{"compound": "crystalline MoNi on a-HfO₂, with 4.5 O/nm² at the interface", "method": "r²SCAN", "remark": "a learned potential made the glass; this method failed its lab check", "effective work function [eV]": 4.631}
{"compound": "2D heterostructure WSTe/germanium selenide", "method": "r2SCAN+rVV10 with HSE06 band edges", "conduction band offset (WSTe relative to GeSe) [eV]": 0.140}
{"compound": "HfPt3 on 6H-SiC(000-1)", "method": "r²SCAN", "specific interface energy γ_i [J m-2]": 1.50}
{"compound": "ZrW₂/germanium(110)", "method": "r²SCAN", "specific interface energy γ_i [J m-2]": -0.71}
{"compound": "silver aluminum sulfide (103) deposited on silver indium sulfide (103)", "method": "r2SCAN+rVV10 with HSE06 band edges", "remark": "not checked against measurements", "valence band offset (AgAlS₂ relative to AgInS₂) [eV]": -0.42, "conduction band offset (AgAlS₂ relative to AgInS₂) [eV]": 1.31}
{"compound": "tantalum digermanide/H-terminated diamond(111)", "method": "r²SCAN", "specific interface energy γ_i [J m-2]": 0.81}
{"compound": "iridium(001) bonded to hafnium oxide (1̄11) (baddeleyite type)", "method": "r2SCAN+rVV10", "film–substrate separation [Å]": 1.57}
{"compound": "titanium nickel tin (100) deposited on monoclinic alumina(100)", "method": "r2SCAN+rVV10", "W_sep [J m-2]": 0.78, "d_min (film–substrate) [Å]": 1.97, "interface dipole potential step ΔV [eV]": 0.51}
{"compound": "titanium(0001) deposited on NdPt₂(111)", "method": "r2SCAN+rVV10", "W_sep [J m-2]": 3.57, "d_min (film–substrate) [Å]": 2.44, "ΔΦ (Ti relative to NdPt₂) [eV]": 0.49}
{"compound": "F-43m BeTe(110) on P-4m2 AlInP2(112) [zincblende (110)]", "method": "r2SCAN+rVV10 with HSE06 band edges", "remark": "not checked against measurements", "valence band offset (BeTe relative to AlInP₂) [eV]": 0.42, "conduction band offset (BeTe relative to AlInP₂) [eV]": 0.61}
{"compound": "Fm-3m NdSe(100) on P-4m2 InGaAs2(001) [zincblende (100)]", "method": "r2SCAN+rVV10", "remark": "this method failed a lab check: work of separation", "W_sep [J m-2]": 1.34}
{"compound": "I41md NbP(103) on R-3m RbSmS2(10-14)", "method": "r2SCAN+rVV10", "remark": "this method failed a lab check: work of separation", "W_sep [J m-2]": 0.63}
{"compound": "TaIr₃/gallium phosphide (001)", "method": "r²SCAN", "specific interface energy γ_i [J m-2]": 0.52}
{"compound": "Al0.3125Ga0.6875N/GaN on AlN(0001)", "method": "HSE06 + SOC", "remark": "this method failed a lab check: barrier for holes", "valence band offset (Al₀.₃₁₂₅Ga₀.₆₈₇₅N relative to GaN) [eV]": -0.272}
{"compound": "substitutional Mn on the Al or Ga site at the Al₀.₅Ga₀.₅As/GaAs(001) heterointerface", "system": "1.56 x 10^14 cm^-2", "method": "HSE", "energy change on moving the impurity from the main interface site to the Ga site in the bulk of GaAs [eV]": -0.02, "relative energy for Ga-site substitution in the fourth GaAs atomic layer (main interface site = 0) [eV]": 0.00, "energy at the Ga site in the second atomic layer of GaAs relative to the main interface site [eV]": 0.02, "energy change on moving the impurity from the main interface site to the Ga site in the bulk of Al₀.₅Ga₀.₅As [eV]": 0.04}
{"compound": "bismuth/H-terminated diamond(111)", "method": "r²SCAN", "specific interface energy γ_i [J m-2]": -0.62}